DFT results

Crystal & Theory & Remark & Harmonic free energy of adsorption at 10 Pa (200 °C) [eV] & Harmonic free energy of adsorption at 10 Pa (300 °C) [eV] & Harmonic free energy of adsorption at 10 Pa (400 °C) [eV] \\
\hline
adsorbed CO₂ on Mo(321) & optB88-vdW//rev-vdW-DF2 & the same calculation in rev-vdW-DF2 missed its lab check on binding energies & -0.88 & -0.63 & -0.39 \\